{"compound": "Sc2Pt4AlSi", "space_group": "Amm2", "system": "Ag substituting for Pt (next to 2 Al, 4 Pt, 4 Sc and 1 Si), 1 in 24", "method": "r2SCAN", "density of states within about 0.4 eV of the Fermi level [states/eV per atom]": 0.307}
{"compound": "rhombohedral La3Rh2", "space_group": "No. 148", "method": "mBEEF", "density of states within about 0.4 eV of the Fermi level [states/eV per atom]": 0.801}
{"compound": "cubic MnIrCoGe", "space_group": "No. 216", "method": "r2SCAN", "density of states within about 0.4 eV of the Fermi level [states/eV per atom]": 0.262, "spin polarisation near the Fermi level [%]": 76.82, "largest spin moment on one atom [μB]": 3.545}
{"compound": "rhombohedral Sc6NbO12", "space_group": "No. 148", "system": "neutral native O interstitial (O_i), 38 atoms/cell", "method": "HSE06", "density of states within about 0.4 eV of the Fermi level [states/eV per atom]": 0.217}
{"compound": "tetragonal ScHf3Ir12", "space_group": "No. 123", "system": "neutral Hf vacancy (V_Hf) (site 2 of 2), 32 atoms/cell", "method": "HISS", "density of states within about 0.4 eV of the Fermi level [states/eV per atom]": 0.509}
{"compound": "TaW2Mo", "space_group": "P4/mmm", "system": "Nb substituting for Ta, 1 in 8", "method": "r2SCAN", "density of states within about 0.4 eV of the Fermi level [states/eV per atom]": 0.409}
{"compound": "InSn", "space_group": "P-6m2", "system": "Pb substituting for In, 1 in 18", "method": "LDA", "remark": "doubtful", "density of states within about 0.4 eV of the Fermi level [states/eV per atom]": 0.500}
{"compound": "tetragonal La2Rh3GaSi4", "space_group": "No. 115", "method": "r²SCAN+SOC", "density of states within about 0.4 eV of the Fermi level [states/eV per atom]": 0.527}
{"compound": "Hf2Ta3Nb2C7", "space_group": "R-3m", "system": "Mn substituting for Nb, 25% Mn", "method": "PBEsol", "density of states within about 0.4 eV of the Fermi level [states/eV per atom]": 0.291, "spin polarisation near the Fermi level [%]": -5.87, "net spin moment of the cell [μB]": 1.818, "largest spin moment on one atom [μB]": 1.849}
{"compound": "MoGaO4", "space_group": "I41md", "system": "neutral Ga-on-Mo antisite, 36-atom cell", "method": "PBEsol", "remark": "doubtful: the moment doesn't fit the electron count, so bands are partly filled on this k-mesh", "density of states within about 0.4 eV of the Fermi level [states/eV per atom]": 0.312, "spin polarisation near the Fermi level [%]": 19.38, "net spin moment of the cell [μB]": 1.552, "largest spin moment on one atom [μB]": 0.355}
{"compound": "monoclinic Y4CSeS2", "space_group": "No. 10", "method": "r²SCAN-L", "density of states within about 0.4 eV of the Fermi level [states/eV per atom]": 0.292}
{"compound": "tetragonal Y2Zn4GaAl3", "space_group": "No. 115", "system": "Hg replacing Ga (Hg_Ga), 1 out of 4", "method": "r²SCAN+SOC", "density of states within about 0.4 eV of the Fermi level [states/eV per atom]": 0.251}
{"compound": "orthorhombic MnFe5Co6", "space_group": "No. 71", "system": "neutral Fe vacancy (V_Fe) (site 2 of 3), 24 atoms/cell", "method": "PBEsol", "density of states within about 0.4 eV of the Fermi level [states/eV per atom]": 0.680, "spin polarisation near the Fermi level [%]": -10.45, "net spin moment of the cell [μB]": 49.74, "largest spin moment on one atom [μB]": 2.881}
{"compound": "tetragonal Y4Ag", "space_group": "No. 87", "system": "neutral native Ag interstitial (Ag_i), 25 atoms/cell", "method": "PBEsol", "density of states within about 0.4 eV of the Fermi level [states/eV per atom]": 1.276}
{"compound": "monoclinic Y6Ta12ON23", "space_group": "No. 8", "method": "PBEsol", "density of states within about 0.4 eV of the Fermi level [states/eV per atom]": 0.184}
{"compound": "rhombohedral Ta2Fe3Ni", "space_group": "No. 166", "system": "W replacing Ta (W_Ta), 1 out of 8", "method": "PBEsol", "density of states within about 0.4 eV of the Fermi level [states/eV per atom]": 1.075, "spin polarisation near the Fermi level [%]": 8.40, "net spin moment of the cell [μB]": 12.06, "largest spin moment on one atom [μB]": 1.267}
{"compound": "trigonal NbSn4S8Se2", "space_group": "No. 164", "system": "Bi replacing Se (Bi_Se), 1 out of 6", "method": "vdW-DF2", "remark": "doubtful: the cells may differ in a second way, such as a distortion that only some of them made, so their differences needn't come from the stated change", "density of states within about 0.4 eV of the Fermi level [states/eV per atom]": 0.204}
{"compound": "ZrTi3Ru2", "space_group": "P4/mmm", "method": "optB88-vdW", "density of states within about 0.4 eV of the Fermi level [states/eV per atom]": 0.779}
{"compound": "orthorhombic V2WMoTe8", "space_group": "No. 25", "system": "As replacing Te (As_Te) (next to 2 Mo and 1 V), 1 out of 16", "method": "rVV10", "density of states within about 0.4 eV of the Fermi level [states/eV per atom]": 0.616, "net spin moment of the cell [μB]": 2.924, "largest spin moment on one atom [μB]": 0.743}
{"compound": "orthorhombic MnPd11", "space_group": "No. 71", "method": "PBEsol", "remark": "not the ground state", "density of states within about 0.4 eV of the Fermi level [states/eV per atom]": 1.445, "spin polarisation near the Fermi level [%]": 8.93, "largest spin moment on one atom [μB]": 3.881}
{"compound": "monoclinic Cu2InSeS2", "space_group": "No. 9", "system": "Te replacing Se (Te_Se), 1 out of 6", "method": "BEEF-vdW", "density of states within about 0.4 eV of the Fermi level [states/eV per atom]": 0.477}
{"compound": "tetragonal Hf2VPtN", "space_group": "No. 123", "method": "r2SCAN", "density of states within about 0.4 eV of the Fermi level [states/eV per atom]": 0.676}
{"compound": "trigonal Sr3TaTi2O9", "space_group": "No. 164", "system": "neutral O vacancy (V_O) (next to 2 Ti), 30 atoms/cell", "method": "SOGGA", "density of states within about 0.4 eV of the Fermi level [states/eV per atom]": 0.309}
{"compound": "rhombohedral Ti2RhN", "space_group": "No. 166", "method": "HSE06", "density of states within about 0.4 eV of the Fermi level [states/eV per atom]": 0.521}